Relaxed structures from a DFT study of interstitial O near the interface of amorphous HfO2 on amorphous InGaZnO4

They can include metastable forms and reference structures, such as a clean host or a free molecule. Learned potentials proposed many of the starting structures, and made any amorphous part.

A periodic cell (Ga20Hf40In20O161Zn20, charge -2), relaxed in r2SCAN:
261
Lattice="11 0 0 0 11 0 0 0 26.3517" pbc="T T T"
O 7.912 1.119 0.056
O 6.088 8.326 0.101
In 1.756 9.301 0.239
O 5.236 0.009 0.404
O 4.408 5.623 0.399
O 3.455 8.207 0.634
Ga 0.847 4.282 0.681
O 10.316 5.514 0.796
Zn 5.241 1.977 0.9
In 9.656 2.031 0.965
O 0.197 7.945 1.138
O 7.646 9.802 1.462
Zn 6.932 7.318 1.584
O 7.146 5.26 1.733
In 4.965 9.466 1.776
O 0.647 2.756 1.876
O 1.76 5.311 1.938
In 9.69 9.476 1.878
In 1.914 1.036 1.993
O 3.605 2.224 1.999
O 0.88 10.209 1.99
Zn 7.383 0.611 2.146
Ga 8.99 5.399 2.187
In 3.652 6.381 2.192
O 8.747 7.356 2.215
O 6.346 2.232 2.501
Ga 0.647 6.71 2.453
O 9.376 0.649 2.601
O 9.184 3.536 2.635
O 3.364 10.492 2.713
O 5.341 7.636 2.772
Zn 6.233 4.108 3.114
O 2.085 7.655 3.072
Zn 4.682 1.059 3.414
Ga 1.984 9.433 3.415
O 5.992 10.657 3.384
Zn 3.245 3.383 3.473
O 4.507 4.91 3.596
O 10.426 5.853 3.575
In 0.208 3.759 3.731
O 10.246 9.163 3.913
O 1.149 1.098 4.118
Zn 8.35 2.561 4.195
In 9.09 7.503 4.507
In 10.303 0.194 4.562
O 7.57 6.012 4.566
O 1.965 4.137 4.721
In 5.736 7.333 4.83
O 3.859 1.994 4.857
Ga 6.939 10.386 4.904
O 6.769 3.341 5.032
O 7.364 8.657 5.003
O 3.638 7.063 5.114
O 8.298 0.711 5.222
O 10.078 2.907 5.224
O 2.275 9.655 5.194
In 3.557 5.097 5.681
In 2.193 0.727 5.925
Ga 7.167 4.871 5.954
Zn 5.193 2.14 6.218
O 6.066 0.173 6.317
Ga 3.026 8.33 6.34
O 5.576 5.695 6.416
O 9.832 7.488 6.496
O 0.032 10.645 6.475
O 4.952 8.647 6.668
Zn 0.284 8.745 6.888
Ga 10.635 3.131 6.957
Ga 7.723 1.052 7.074
O 3.787 1.146 7.348
O 1.709 7.391 7.283
O 8.257 4.944 7.449
O 0.978 1.936 7.498
Ga 4.718 10.405 7.455
O 0.004 4.802 7.602
O 2.906 9.827 7.621
O 6.476 2.349 7.695
O 3.215 4.495 7.658
Ga 9.681 6.123 7.656
O 9.198 2.213 7.766
Zn 5.525 7.142 7.765
O 8.444 10.672 8.088
Zn 1.683 5.651 8.153
In 10.441 0.45 8.383
Zn 2.521 2.059 8.648
O 7.184 7.342 8.734
In 7.791 3.489 8.943
O 0.44 9.521 8.903
O 5.631 10.466 9.059
In 7.453 9.297 9.24
Ga 4.189 4.628 9.302
O 4.464 6.528 9.284
Ga 2.262 9.853 9.319
Zn 5.479 1.442 9.438
O 10.139 6.739 9.398
O 3.989 2.801 9.667
O 2.158 0.509 10.059
O 6.09 4.553 10.06
O 2.38 5.425 10.182
Ga 10.746 8.388 10.163
O 3.551 8.913 10.225
O 7.155 1.976 10.29
O 10.073 0.973 10.37
O 8.967 3.999 10.639
In 6.305 6.657 10.57
Ga 3.111 7.147 10.643
O 9.145 9.141 10.675
Ga 9.578 5.718 10.831
O 1.294 2.701 11.104
O 1.286 7.911 11.083
O 6.429 8.822 11.115
Ga 4.872 9.908 11.153
O 4.996 0.731 11.335
In 8.322 0.651 11.34
Zn 0.657 0.741 11.465
In 3.296 1.874 11.524
Zn 6.743 3.355 11.704
Ga 1.665 4.392 11.665
O 8.137 6.469 11.682
O 10.97 5.242 11.932
O 4.536 6.759 11.941
O 3.436 3.927 12.235
In 9.852 3.245 12.46
O 0.334 10.045 12.508
In 8.482 8.489 12.59
O 7.921 2.184 12.883
Ga 4.449 5.223 12.912
O 4.235 9.472 12.856
Ga 1.023 8.387 12.954
O 7.979 10.541 13.024
O 6.171 4.524 13.178
O 2.623 1.035 13.328
O 10.737 1.586 13.252
O 1.98 6.746 13.44
O 10.348 7.566 13.371
Zn 5.478 8.254 13.503
O 1.123 3.975 13.658
Zn 7.727 5.805 13.724
O 7.17 7.635 13.908
Zn 10.312 10.742 13.928
O 9.357 4.633 13.996
Hf 0.189 5.781 14.129
Zn 3.248 10.375 14.175
Hf 1.417 2.157 14.445
Hf 7.412 0.973 14.597
O 4.24 5.536 14.743
O 1.819 8.891 14.747
O 5.647 2.261 15.062
Hf 2.966 7.163 15.256
O 8.979 10.882 15.345
Hf 5.652 4.24 15.397
O 4.689 8.227 15.351
O 0.677 0.329 15.519
O 8.429 2.361 15.704
O 7.319 5.215 15.706
O 6.095 10.836 15.729
O 2.872 2.63 15.848
O 1.624 5.7 15.816
O 10.175 6.034 15.925
O 0.092 2.79 15.953
O 3.348 10.747 16.084
Hf 9.187 4.269 16.186
Hf 9.992 1.154 16.548
Hf 4.524 1.275 16.524
Hf 1.296 9.751 16.715
Hf 5.843 9.046 16.773
O 7.516 8.043 16.921
O 2.398 7.866 17.138
O 10.801 8.265 17.129
O 5.36 4.25 17.331
Hf 0.598 6.422 17.449
Hf 1.759 3.343 17.481
O 10.887 4.349 17.645
O 10.477 10.606 17.804
O 5.097 7.4 17.908
O 5.855 1.46 18.037
O 8.306 4.596 17.952
Hf 6.748 6.098 18.121
Hf 9.037 8.743 18.133
O 9.325 1.967 18.284
O 3.466 2.261 18.265
O 2.24 10.265 18.357
O 2.112 5.142 18.544
O 5.102 9.914 18.523
O 7.952 10.392 18.547
O 1.02 1.987 18.677
Hf 3.54 8.495 18.998
Hf 5.223 3.204 19.15
O 8.117 7.168 19.188
Hf 9.831 3.758 19.285
O 10.586 6.133 19.313
Hf 9.675 0.407 19.632
Hf 6.317 0.241 19.746
Hf 2.556 0.834 19.686
O 5.837 5.28 19.673
O 1.658 7.764 19.678
O 9.978 8.949 19.958
O 6.852 2.494 20.16
O 4.563 1.258 20.37
Hf 1.385 5.757 20.369
O 8.629 4.758 20.503
O 0.515 0.152 20.603
O 4.259 7.579 20.633
O 2.999 9.911 20.608
O 9.698 2.19 20.738
O 0.418 4.03 20.713
O 4.151 3.812 20.767
O 8.116 0.154 20.918
Hf 9.257 6.656 20.905
Hf 0.788 9.111 21.038
O 2.267 1.979 21.39
O 5.993 9.9 21.426
Hf 4.678 5.703 21.567
Hf 7.564 3.524 21.736
O 0.158 7.004 21.743
Hf 0.373 2.233 21.879
O 7.924 7.812 21.852
O 2.551 5.921 21.974
Hf 4.19 9.198 22.238
Hf 4.135 2.313 22.308
O 6.515 5.183 22.254
Hf 7.905 9.758 22.395
O 2.08 8.67 22.595
O 10.087 9.516 22.558
O 4.038 0.201 22.82
O 8.946 5.584 22.824
O 6.177 2.42 22.851
O 5.083 7.35 23.052
O 8.774 2.824 23.213
O 4.149 4.265 23.179
O 0.587 0.791 23.441
O 0.44 3.383 23.503
Hf 1.529 6.942 23.453
Hf 7.244 6.702 23.55
O 8.533 0.075 24.023
O 7.212 8.757 24.091
O 3.275 2.096 24.284
Hf 9.691 4.397 24.331
Hf 10.41 10.359 24.38
O 6.141 0.321 24.534
O 4.001 9.233 24.472
Hf 7.344 1.996 24.557
O 0.087 6 24.576
O 2.954 6.303 24.686
Hf 4.144 0.207 24.852
O 5.891 5.824 24.858
O 0.636 8.585 24.891
Hf 1.205 1.998 24.999
Hf 3.958 4.3 25.141
O 8.481 6.405 25.205
Hf 4.584 7.387 25.302
O 8.135 3.707 25.456
O 5.553 3.038 25.678
Hf 7.273 10.023 25.78
O 10.855 0.682 25.947
O 10.679 3.238 25.87
O 2.19 3.686 25.909
Hf 10.143 7.239 25.869
O 9.307 9.213 25.873
O 2.403 0.334 26.073
Zn 6.722 4.764 26.275

A periodic cell (Ga20Hf40In20O161Zn20), relaxed in r2SCAN:
261
Lattice="11 0 0 0 11 0 0 0 26.3517" pbc="T T T"
O 7.869 1.059 0.059
O 6.049 8.389 0.096
In 1.717 9.306 0.223
O 5.185 0.076 0.449
O 4.381 5.713 0.409
O 3.438 8.27 0.648
Ga 0.835 4.35 0.671
In 9.549 2.138 0.902
O 10.331 5.579 0.87
Zn 5.237 2.011 0.984
O 0.199 7.946 1.107
O 7.615 9.773 1.516
Zn 6.979 7.519 1.603
O 7.178 5.436 1.681
In 4.843 9.566 1.811
O 0.734 10.279 1.826
In 1.866 1.023 1.907
O 0.72 2.834 1.944
O 1.832 5.391 1.901
In 9.686 9.565 1.857
Zn 7.281 0.598 2.069
O 3.644 2.133 2.163
Ga 8.982 5.508 2.242
In 3.636 6.632 2.165
O 8.785 7.462 2.31
O 6.592 2.41 2.385
Ga 0.643 6.76 2.46
O 9.274 0.803 2.615
O 9.176 3.641 2.677
Zn 2.898 3.785 2.734
O 5.365 7.76 2.796
O 3.185 10.42 2.812
Zn 6.18 4.223 2.862
O 1.973 7.819 3.114
O 4.47 4.897 3.323
O 5.852 10.848 3.379
O 10.451 5.919 3.626
Ga 1.589 9.603 3.574
Zn 4.236 0.919 3.68
In 0.068 3.819 3.77
Zn 8.036 2.484 3.906
O 10.343 9.291 3.926
O 1.2 0.594 4.079
O 1.982 4.014 4.449
O 7.661 6.023 4.547
In 9.13 7.613 4.518
In 10.169 0.391 4.587
In 5.805 7.275 4.798
O 3.67 6.866 4.912
Ga 6.817 10.429 4.853
O 7.324 8.71 4.992
O 6.661 3.329 5.072
O 8.142 0.753 5.203
O 10.221 2.635 5.222
In 3.674 4.845 5.319
O 3.755 1.506 5.394
O 2.022 9.399 5.449
Ga 7.229 4.856 5.908
In 1.999 0.592 6.089
Ga 2.988 8.001 6.146
Zn 5.209 2.344 6.269
O 5.611 5.682 6.303
O 6.009 0.06 6.391
O 9.93 7.508 6.478
O 10.93 10.747 6.492
O 4.74 8.441 6.76
Zn 0.383 8.805 6.766
O 3.558 3.546 6.945
Ga 10.642 3.053 6.965
Ga 7.684 0.996 7.075
O 8.335 4.908 7.401
O 1.83 7.412 7.428
O 0.11 4.763 7.47
Ga 4.862 10.136 7.486
O 0.982 1.9 7.643
Ga 9.78 6.09 7.589
O 6.455 2.267 7.747
O 3.117 10.693 7.727
O 9.178 2.178 7.761
Zn 5.438 6.88 7.824
O 3.486 4.703 7.885
O 8.428 10.62 8.08
Zn 1.716 5.649 8.23
In 10.372 0.403 8.44
O 7.133 7.26 8.718
O 0.579 9.543 8.833
In 7.812 3.465 8.94
O 5.712 10.397 9.083
Zn 2.058 2.211 9.163
In 7.538 9.184 9.241
O 10.27 6.693 9.338
Ga 2.363 9.973 9.275
Zn 5.539 1.373 9.456
O 4.521 6.408 9.46
O 3.955 2.608 9.576
Ga 4.232 4.483 9.704
O 3.644 8.902 10.031
Ga 10.88 8.364 10.085
O 6.151 4.464 10.16
O 2.303 5.492 10.187
O 2.161 0.438 10.322
O 7.21 1.948 10.293
O 10.094 0.947 10.419
O 9.08 3.977 10.543
In 6.361 6.628 10.632
O 9.253 9.057 10.611
Ga 3.144 7.186 10.655
Ga 9.653 5.701 10.785
O 1.416 2.754 10.958
O 1.373 7.973 11.11
O 6.511 8.801 11.123
Ga 4.934 9.863 11.107
In 8.311 0.606 11.36
O 5.117 0.685 11.358
Zn 0.642 0.627 11.565
In 3.409 1.806 11.578
Ga 1.701 4.416 11.659
O 8.219 6.436 11.653
Zn 6.733 3.293 11.752
O 3.663 4.025 11.853
O 10.981 5.187 11.949
O 4.562 6.809 12.002
In 9.805 3.226 12.429
In 8.593 8.457 12.58
O 0.255 9.984 12.589
O 4.221 9.445 12.782
O 7.928 2.153 12.896
Ga 4.491 5.237 12.924
Ga 1.045 8.366 12.996
O 8.105 10.509 13.061
O 10.813 1.615 13.195
O 6.202 4.522 13.199
O 2.698 1.052 13.36
O 2.011 6.721 13.448
O 10.398 7.489 13.387
Zn 5.497 8.241 13.468
O 1.365 3.969 13.565
Zn 7.779 5.799 13.743
O 7.209 7.625 13.843
O 9.412 4.59 13.998
Zn 10.281 10.771 13.979
Hf 0.235 5.728 14.131
Zn 3.306 10.333 14.174
Hf 1.459 2.162 14.462
Hf 7.436 0.97 14.65
O 4.222 5.469 14.737
O 1.851 8.877 14.746
O 5.671 2.26 15.079
Hf 2.984 7.139 15.269
O 4.711 8.198 15.309
Hf 5.683 4.234 15.416
O 8.993 10.905 15.422
O 0.698 0.349 15.524
O 8.449 2.374 15.725
O 7.351 5.219 15.691
O 6.103 10.83 15.725
O 1.643 5.66 15.833
O 2.902 2.63 15.855
O 0.11 2.841 15.899
O 10.201 6.03 15.91
O 3.374 10.726 16.073
Hf 9.2 4.283 16.205
Hf 4.529 1.27 16.532
Hf 10.037 1.192 16.588
Hf 1.303 9.749 16.716
Hf 5.83 9.039 16.766
O 7.513 8.065 16.918
O 2.397 7.861 17.132
O 10.803 8.273 17.127
O 5.388 4.28 17.346
Hf 1.777 3.372 17.477
Hf 0.599 6.427 17.452
O 10.887 4.346 17.655
O 10.484 10.617 17.821
O 5.084 7.403 17.9
O 5.852 1.471 18.037
O 8.309 4.624 17.968
Hf 6.744 6.11 18.148
Hf 9.036 8.767 18.13
O 9.33 1.995 18.303
O 3.47 2.289 18.27
O 2.252 10.268 18.347
O 5.104 9.918 18.52
O 1.023 1.97 18.61
O 2.117 5.159 18.553
O 7.959 10.414 18.561
Hf 3.541 8.501 19.005
Hf 5.216 3.218 19.157
O 8.116 7.193 19.188
Hf 9.825 3.793 19.308
O 10.583 6.132 19.316
Hf 9.659 0.429 19.642
Hf 6.305 0.248 19.748
Hf 2.552 0.845 19.675
O 5.838 5.296 19.698
O 1.655 7.776 19.676
O 9.975 8.94 19.966
O 6.841 2.502 20.161
O 4.554 1.271 20.369
Hf 1.383 5.772 20.375
O 8.629 4.788 20.541
O 0.507 0.176 20.6
O 4.255 7.594 20.646
O 2.988 9.927 20.608
O 0.43 4.033 20.71
O 9.684 2.212 20.762
O 4.154 3.831 20.783
O 8.101 0.176 20.925
Hf 9.255 6.701 20.906
Hf 0.789 9.128 21.032
O 2.262 1.999 21.372
O 5.977 9.921 21.435
Hf 4.67 5.719 21.583
Hf 7.532 3.537 21.732
O 0.158 7.025 21.746
O 7.895 7.831 21.847
Hf 0.374 2.24 21.872
O 2.546 5.936 21.984
Hf 4.173 9.223 22.246
Hf 4.117 2.331 22.314
O 6.511 5.2 22.274
Hf 7.89 9.78 22.39
O 2.072 8.688 22.595
O 10.063 9.551 22.558
O 4.02 0.222 22.828
O 6.152 2.421 22.869
O 8.958 5.652 22.856
O 5.082 7.381 23.074
O 4.144 4.285 23.202
O 8.708 2.891 23.251
O 0.6 0.809 23.44
O 0.403 3.398 23.512
Hf 7.244 6.722 23.547
Hf 1.519 6.963 23.452
O 8.505 0.114 24.009
O 7.24 8.761 24.106
O 3.25 2.114 24.284
Hf 9.675 4.419 24.339
Hf 10.387 10.411 24.366
O 3.959 9.261 24.491
O 6.111 0.308 24.555
Hf 7.3 1.996 24.575
O 0.089 6.011 24.607
O 2.944 6.337 24.691
Hf 4.113 0.236 24.857
O 5.885 5.831 24.86
O 0.599 8.619 24.872
Hf 1.193 2.05 24.994
Hf 3.991 4.343 25.168
O 8.468 6.349 25.252
Hf 4.581 7.412 25.295
O 8.213 3.615 25.594
O 5.554 3.057 25.723
Hf 7.254 10.021 25.781
O 10.787 0.792 25.911
O 10.716 3.324 25.901
Hf 10.134 7.27 25.861
O 9.288 9.247 25.894
O 2.242 3.684 25.994
O 2.37 0.374 26.096
Zn 6.848 4.85 26.229

A periodic cell (Ga20Hf40In20O161Zn20), relaxed in r2SCAN:
261
Lattice="11 0 0 0 11 0 0 0 26.3517" pbc="T T T"
O 7.875 1.042 0.04
O 6.059 8.397 0.102
In 1.728 9.321 0.233
O 4.379 5.715 0.432
O 5.184 0.09 0.452
Ga 0.88 4.35 0.712
O 3.445 8.275 0.662
In 9.517 2.181 0.875
O 10.386 5.612 0.891
Zn 5.241 2.03 0.985
O 0.207 7.982 1.115
O 7.628 9.789 1.528
Zn 6.981 7.5 1.593
O 7.179 5.428 1.702
In 4.852 9.578 1.815
O 0.754 10.312 1.849
In 1.895 1.058 1.904
In 9.7 9.581 1.852
O 0.778 2.864 1.986
O 1.848 5.38 1.981
Zn 7.275 0.607 2.061
O 3.673 2.17 2.19
Ga 8.995 5.527 2.239
In 3.646 6.611 2.207
O 6.651 2.439 2.309
O 8.791 7.472 2.296
Ga 0.654 6.784 2.462
O 9.272 0.872 2.627
O 9.237 3.677 2.638
O 5.368 7.765 2.782
O 3.216 10.466 2.82
Zn 2.945 3.783 2.893
Zn 6.194 4.203 2.937
O 1.992 7.843 3.109
O 5.854 10.882 3.394
O 4.499 4.899 3.452
O 10.465 5.953 3.642
Ga 1.636 9.632 3.562
Zn 4.245 0.962 3.711
Zn 8.143 2.466 3.832
In 0.11 3.866 3.782
O 10.334 9.317 3.919
O 1.248 0.655 4.096
O 7.674 6.024 4.526
In 9.129 7.633 4.513
In 10.22 0.403 4.573
O 1.996 4.017 4.592
In 5.798 7.223 4.758
Ga 6.832 10.413 4.849
O 3.676 6.854 4.936
O 6.737 3.31 4.961
O 7.304 8.689 4.987
O 8.191 0.697 5.199
O 10.194 2.665 5.189
O 3.746 1.754 5.383
O 2.075 9.457 5.407
In 3.658 4.845 5.531
Ga 7.268 4.814 5.858
In 2.049 0.657 6.108
Ga 3.014 8.049 6.123
Zn 5.366 2.19 6.186
O 5.977 0.117 6.343
O 5.655 5.622 6.314
O 9.921 7.564 6.474
O 10.984 10.774 6.494
O 4.8 8.466 6.674
Zn 0.409 8.842 6.747
Ga 10.646 3.095 6.924
Ga 7.817 1.01 7.04
O 0.07 4.808 7.438
O 8.357 4.908 7.351
O 1.814 7.503 7.393
Ga 4.892 10.128 7.459
O 1.007 1.969 7.603
O 6.622 2.315 7.604
O 3.288 4.661 7.564
Ga 9.748 6.142 7.579
Zn 5.619 6.987 7.712
O 3.121 10.591 7.659
O 9.253 2.186 7.786
Zn 1.709 5.693 8.074
O 8.471 10.609 8.055
In 10.4 0.405 8.438
O 4.093 2.052 8.578
O 7.258 7.236 8.69
In 7.81 3.51 8.896
O 0.617 9.608 8.888
O 5.789 10.306 9.033
Ga 4.179 4.726 9.214
In 7.613 9.165 9.246
Zn 1.655 2.387 9.314
O 4.518 6.61 9.261
O 10.268 6.718 9.32
Ga 2.389 10.118 9.287
Zn 5.655 1.261 9.38
O 3.59 2.933 9.667
O 6.022 4.503 9.926
O 2.416 5.478 10.12
Ga 10.912 8.372 10.08
O 3.595 9.012 10.103
O 2.112 0.607 10.323
O 7.211 1.981 10.259
O 10.11 0.926 10.423
O 8.988 4.02 10.581
In 6.325 6.607 10.562
Ga 3.144 7.225 10.572
O 9.282 9.049 10.62
Ga 9.625 5.738 10.77
O 1.007 2.918 11.026
O 1.38 7.92 11.103
O 6.515 8.762 11.096
Ga 4.97 9.846 11.128
O 5.09 0.692 11.26
In 8.335 0.658 11.381
Zn 0.624 0.551 11.621
In 3.426 1.808 11.621
Ga 1.688 4.51 11.649
O 8.17 6.45 11.619
Zn 6.825 3.33 11.698
O 10.998 5.338 11.914
O 4.527 6.746 11.888
O 3.433 3.89 12.139
In 10.014 3.223 12.343
In 8.563 8.447 12.569
O 0.244 9.915 12.585
O 4.314 9.466 12.825
O 7.964 2.16 12.882
Ga 4.448 5.202 12.859
Ga 1.035 8.301 12.987
O 8.024 10.491 13.024
O 6.17 4.509 13.088
O 10.768 1.513 13.227
O 2.622 0.989 13.323
O 2.002 6.664 13.44
O 10.362 7.503 13.423
Zn 5.535 8.236 13.524
O 1.13 3.91 13.586
Zn 7.777 5.745 13.676
O 9.405 4.556 13.945
O 7.222 7.577 13.856
Zn 10.279 10.684 14
Hf 0.183 5.723 14.137
Zn 3.287 10.301 14.179
Hf 1.408 2.12 14.47
Hf 7.421 0.958 14.611
O 4.248 5.492 14.689
O 1.86 8.84 14.728
O 5.645 2.242 15.042
Hf 2.979 7.107 15.265
O 4.7 8.189 15.336
Hf 5.658 4.218 15.387
O 8.957 10.856 15.396
O 0.67 0.296 15.528
O 7.346 5.153 15.621
O 8.422 2.329 15.726
O 6.086 10.82 15.72
O 2.872 2.609 15.835
O 1.627 5.642 15.826
O 0.083 2.773 15.933
O 10.169 5.998 15.917
O 3.35 10.72 16.072
Hf 9.175 4.24 16.178
Hf 4.524 1.255 16.517
Hf 9.992 1.137 16.581
Hf 1.302 9.715 16.723
Hf 5.832 9.033 16.78
O 7.506 8.036 16.927
O 2.392 7.837 17.131
O 10.795 8.246 17.124
O 5.375 4.264 17.318
Hf 0.583 6.395 17.445
Hf 1.757 3.339 17.478
O 10.875 4.323 17.648
O 10.471 10.587 17.828
O 8.293 4.609 17.942
O 5.082 7.396 17.916
O 5.846 1.46 18.029
Hf 9.033 8.745 18.136
Hf 6.74 6.103 18.156
O 9.324 1.971 18.302
O 3.463 2.268 18.256
O 2.239 10.248 18.354
O 2.103 5.132 18.549
O 5.094 9.912 18.524
O 1.021 1.962 18.649
O 7.949 10.392 18.556
Hf 3.537 8.485 19.012
Hf 5.208 3.204 19.145
O 8.109 7.176 19.199
Hf 9.814 3.777 19.3
O 10.578 6.116 19.315
Hf 9.659 0.414 19.646
Hf 6.302 0.241 19.746
Hf 2.551 0.831 19.679
O 5.831 5.279 19.693
O 1.657 7.76 19.684
O 9.97 8.919 19.973
O 6.835 2.493 20.154
O 4.551 1.263 20.365
Hf 1.38 5.756 20.373
O 8.62 4.776 20.534
O 0.503 0.161 20.609
O 2.989 9.915 20.612
O 0.416 4.024 20.713
O 4.257 7.583 20.656
O 9.677 2.201 20.765
O 4.154 3.82 20.781
O 8.099 0.163 20.921
Hf 9.255 6.686 20.914
Hf 0.786 9.113 21.038
O 2.261 1.989 21.374
O 5.977 9.913 21.438
Hf 4.669 5.708 21.588
Hf 7.528 3.527 21.73
O 0.16 7.013 21.748
Hf 0.372 2.233 21.87
O 7.896 7.819 21.853
O 2.544 5.92 21.984
Hf 4.116 2.324 22.314
O 6.512 5.193 22.278
Hf 4.176 9.214 22.252
Hf 7.893 9.769 22.391
O 2.075 8.678 22.599
O 10.07 9.542 22.562
O 4.02 0.215 22.83
O 6.15 2.408 22.861
O 8.96 5.643 22.859
O 5.088 7.374 23.087
O 4.149 4.281 23.205
O 8.694 2.901 23.265
O 0.605 0.81 23.445
O 0.393 3.393 23.514
Hf 1.527 6.954 23.452
Hf 7.246 6.714 23.557
O 8.51 0.109 23.999
O 7.253 8.751 24.112
O 3.253 2.111 24.284
Hf 9.682 4.421 24.35
Hf 10.393 10.415 24.367
O 6.114 0.297 24.55
O 3.959 9.258 24.501
Hf 7.293 1.991 24.577
O 0.092 6.017 24.604
O 2.953 6.332 24.696
Hf 4.116 0.235 24.859
O 5.893 5.826 24.884
O 0.608 8.626 24.881
Hf 1.195 2.061 24.998
Hf 4.003 4.348 25.172
O 8.486 6.334 25.262
Hf 4.582 7.413 25.316
O 8.241 3.593 25.631
O 5.569 3.056 25.707
Hf 7.265 10.021 25.782
O 10.782 0.811 25.91
O 10.747 3.351 25.924
Hf 10.149 7.275 25.867
O 9.295 9.252 25.899
O 2.262 3.687 26.001
O 2.374 0.387 26.105
Zn 6.855 4.829 26.255
